Computed values

Calculations on the band of the antisymmetric C-H stretch of CH3 bonded to N (the 2nd highest in wavenumber of 3 such; 2 modes per cell) at the reacting site after the step SiMe2(NMe2)2 → SiMe2(NMe2)* + NMe2* on bare monoclinic HfO₂ (-111) slab (lateral cell size 1.3 nm²) with PBEsol (remark: not checked against measurements; the product may have lower forms) yield an IIR per cell (E ⊥ surface) of 14 km/mol. With r²SCAN+rVV10, we obtain for the band of the torsion of OH bonded to Hf (one mode per cell) at the reacting site after the step Hf-O-H* + Hf(NMe2)4 → Hf-O-Hf(NMe2)3* + HNMe2 (earlier: HfCl4 binds at O-H and loses Cl as HCl, then H2O replaces the grafted group's Cl with OH, releasing HCl (three times)) on OH-terminated α-cristobalite SiO₂(101) with 4.9 single Si-OH groups per nm² (lateral cell size 1.6 nm²) (remark: not checked against measurements; the product may have lower forms; less sure, as it couples to atoms that were held) an IIR per cell (E ⊥ surface) of 23 km/mol. Calculations on the band of the bend of NH bonded to two Si (one mode per cell) at the reacting site after the step N-H* + N-HfCl3* → (N)2HfCl2* + HCl (earlier: HfCl4 binds at N-H and loses Cl as HCl) on NH₂/NH-terminated β-Si₃N₄(0001) (6.0 NH₂ nm⁻², 6.0 NH nm⁻²) (lateral cell size 1.5 nm²) with PBEsol (remark: not checked against measurements; another conformer than in r2SCAN+rVV10; the product may have lower forms; rough, from few k-points) yield an in-plane infrared intensity Ix + Iy per cell of 170 km/mol. Calculations on the band of the rock of CH3 bonded to Si (mixed with the rock of CH3 bonded to Mo and Si; the higher in wavenumber of 2 such; one mode per cell) at the reacting site after the step SiMe3(NMe2) → SiMe3* + NMe2* on clean Mo(110) surface (lateral cell size 1.1 nm²) with r²SCAN+rVV10 (remark: not checked against measurements; the product may have lower forms) yield an IIR per cell (E ⊥ surface) of 0.1 km/mol. With r²SCAN+rVV10, we obtain for the band of the skeletal bend at N bonded to two C and two Ru (mixed with the rock of CH3 bonded to N; symmetric Ru-N stretch of N bonded to two C and two Ru; the highest in wavenumber of 3 such; one mode per cell) at the reacting site before the step NMe2* + H* → HNMe2 (earlier: HNMe2 dissociates at a bond to H) on bare Ru(0001) (1.0 nm² cell) (remark: not checked against measurements) an IIR per cell (E ⊥ surface) of 0.1 km/mol. With rev-vdW-DF2, we obtain for the band of the O-H stretch of weakly hydrogen-bonded OH bonded to Ga and W (one mode per cell) at the reacting site after the step O-WF5* + H2O → O-WF4(OH)* + HF (earlier: WF6 binds at O-H and loses F as HF) on amorphous InGaZnO₄ with 6.9 OH/nm² (lateral cell size 1.2 nm²) (remark: not checked against measurements; one small patch, and a learned potential made the glass; the product may have lower forms) an IIR per cell (E ⊥ surface) of 46 km/mol. Calculations on the band of the antisymmetric deformation of SnH3 bonded to Si (2 modes per cell) at the reacting site after the step SnH4(g) → SnH3* + H* (at two bonded surface atoms (bare Si and bare Si)) on H-terminated Si(110) (apart from the reaction site) (lateral cell size 1.3 nm²) with PBEsol (remark: not checked against measurements; the product may have lower forms) yield an IIR per cell (E ⊥ surface) of 2.4 km/mol. Calculations on the band of the C-H stretch of CH bonded to three C (5 modes per cell) at the reacting site before the step C-H* + Hf(NMe2)4 → C-Hf(NMe2)3* + HNMe2 on diamond(111) with one C–H bond at each surface C atom (lateral cell size 0.9 nm²) with rev-vdW-DF2 (remark: not checked against measurements) yield an IIR per cell (E ⊥ surface) of 65 km/mol. With rev-vdW-DF2, we obtain for the band of the O-H stretch of hydrogen-bonded OH bonded to two Al (the higher in wavenumber of 2 such; one mode per cell) at the reacting site before the step O-SiMe3* + ZnEt2 → O-ZnEt* + SiMe3Et (earlier: SiMe3(NMe2) binds at O-H and loses NMe2 as HNMe2) on hydroxylated α-Al₂O₃(0001) (15.3 bridging OH/nm²) (lateral cell size 1.4 nm²) (remark: not checked against measurements) an IIR per cell (E ⊥ surface) of 140 km/mol. With rev-vdW-DF2, we obtain for the band of the Al-O stretch of OH bonded to Al (mixed with the bend of OH bonded to Al; motion of the slab's own bonds; 4 modes per cell) at the reacting site before the step O-H* + MoO2Cl2 → O-MoO2Cl* + HCl on AlN(10-10), with one OH on each top Al and one H on each top N (0.9 nm² cell) (remark: not checked against measurements) an IIR per cell (E ⊥ surface) of 210 km/mol. Calculations on the band of the twist of BH2 bonded to two Si (mixed with the wag of H bonded to B and Si; one mode per cell) at the reacting site after the step B2H6(g) → BH3* + BH3(g) (at the two atoms of one dimer (bare Si and bare Si)) on H/Si₀.₂₅Ge₀.₇₅(001)-(2×1) (covered except at the reacting site) (lateral cell size 2.5 nm²) with PBEsol (remark: not checked against measurements; the product may have lower forms) yield an IIR per cell (E ⊥ surface) of 0.0 km/mol.